Within PET-MAD-S 1.6 (machine-learned potential), strontium tin oxide (SrSnO₃) [Imma, No. 74] (+2.25% shear strain between [010] and [100]) is found to have an energy relative to the unstrained cell of 0.858 meV/atom and a shear stress of 1.155 GPa.
CsRbK₂Cd₄As₄ [C2/m, No. 12] was studied in GGA-PBEsol, where its volume equals 31.0 Å³/atom.
Within DD-r2SCANH, CaMgGe [F-43m] (on the lattice of CaMgSi) is found to have a computed band gap of 1.21 eV.
Ca₂AsP₃N₈ [P1, No. 1] was studied in r2SCAN+D4 (remark: doubtful), where its hole mass (harmonic mean over directions) equals 1.305 m_e.
Within GGA-PBEsol, Al₂NP [Pmn2₁, No. 31] (+3% biaxial strain in the (001) plane, other dimensions held) is found to have an energy relative to the unstrained cell of 24.74 meV/atom and a mean in-plane stress, positive in tension of 8.518 GPa.
BeZn₃S₄ [Amm2, No. 38] was studied in r2SCAN-L, where its volume equals 18.2 Å³/atom.
Within LDA, Cs₂RbPF₆ [Fm-3m, No. 225] is found to have a hole mass (harmonic mean over directions) of 1.278 m_e, a shear modulus (Hill average) of 15.55 GPa, a Young's modulus (Hill average) of 42.60 GPa, an elastic constant C11 of 106.1 GPa and an elastic constant C12 of 28.80 GPa.
Within GGA-PBEsol, InGa5P3Bi3 [P3m1] (remark: without LO-TO splitting) is found to have a highest zone-center phonon frequency of 326 cm-1.
Within revTPSS, ZrPd₂Mg [Fm-3m, No. 225] is found to have a formation energy of -0.65 eV/atom.
In₂Ga₃As₃Sb₂ [R3m, No. 160] was studied in r²SCAN, where its lowest optical phonon at the zone centre (negative if imaginary) equals 30.40 cm⁻¹.
Be₂CdPbSe₄ [I-4, No. 82] was studied in r²SCAN, where its hole mass (harmonic mean over directions) equals 0.530 m_e.
Rb₃Sc₂AlSb₃H₃ [R3, No. 146] was studied in WC (remark: doubtful), where its hole mass (harmonic mean over directions) equals 2.348 m_e.
CuZnAlSe3 [Cm] was studied in PET-OMat-S+D3(BJ) (machine-learned potential), where its lowest optical phonon at the zone centre (negative if imaginary) equals 52.47 cm⁻¹.
Within GGA-PBEsol, Li₃VSe₂Te₂ [Cmm2, No. 35] is found to have a volume of 30.7 Å³/atom.
Within GGA-PBEsol, NbWGe₂Si₂ [Cmmm, No. 65] is found to have a bulk modulus of 190 GPa.
GdGaAl₃ [I4mm, No. 107] was studied in HSE06, where its volume equals 19.7 Å³/atom.
Within LDA, AlHfZn₄ [P6/mmm, No. 191] is found to have a volume of 14.9 Å³/atom.
MnFeNi₄ [Pmmm, No. 47] was studied in GGA-PBEsol (remark: doubtful: it relaxed to a cell whose proportions differ from the given one's by over 8%), where its computed band gap equals 0.00 eV.
Within PBEsol+D3(BJ), hexagonal lithium iodate (+1.6% biaxial strain in the (0001) plane, other dimensions held) is found to have a computed smallest direct gap of 3.893 eV.
CuGaSe2 [I-42m] was studied in r²SCAN, where its formation energy equals -0.45 eV/atom. In the lab, CuGaSe2 (I-42d) shows a formation enthalpy of -316.6 kJ/mol, or -0.8203 eV/atom.
BaCa₄Zn [P4/mmm, No. 123] was studied in r²SCAN, where its density of states within about 0.4 eV of the Fermi level equals 1.074 states/eV per atom.
Within r2SCAN+SOC, TaSn [P2₁3, No. 198] is found to have a density of states within about 0.2 eV of the Fermi level of 0.336 states/eV per atom.
Within r2SCAN+D4, LiH [R3m] (-4.5% biaxial strain in the (0001) plane, other dimensions held) is found to have a static dielectric constant of 11.2. In experiments on unstrained LiH (Fm-3m), the static permittivity is 12.9 (298 K, lithium-7 isotope).
Within HSE06, Ga₃As₂Sb [P6₃mc, No. 186] is found to have a computed smallest direct gap of 0.306 eV.
Within HSE06, IrCu₈ [I4/mmm, No. 139] is found to have a volume of 12.2 Å³/atom.
Within HSEsol+SOC, AuInS₂ [I-42d, No. 122] (on the lattice of AgInS2) (remark: doubtful: the gap is so narrow that the bands may be crossed or inverted) is found to have a computed band gap of 0.12 eV.
HfMoNi₂Ge₄ [P4mm, No. 99] was studied in HSE06, where its net magnetic moment equals 0.17 μB/atom.
Mg3Au2In [P4/mmm] was studied in HSE06, where its density of states within about 0.2 eV of the Fermi level equals 0.281 states/eV per atom.
Pd2CdCu3 [P4/mmm] was studied in HSE06, where its formation energy equals -0.19 eV/atom.
Within GGA-PBEsol, Cu₂SiS₃ [Cmc2₁, No. 36] (+2% uniaxial strain along [100]) is found to have a static dielectric constant of 10.8.
Within ωB97X, Te₄As₃PI₄ [P3m1, No. 156] (+1.6% uniaxial strain along [1-100]) is found to have a computed band gap of 4.76 eV.
Nb₂SiC [P6₃/mmc, No. 194] (on the lattice of Nb2GaC) was studied in LDA, where its density of states within about 0.2 eV of the Fermi level equals 0.542 states/eV per atom.